{"compound": "trigonal MgCd₃Zn₂Te₆", "space_group": "P3m1", "system": "neutral tellurium vacancy (site 6 of 6), 36-atom supercell, elemental reference states", "method": "PBEsol", "defect formation energy [eV]": 2.80}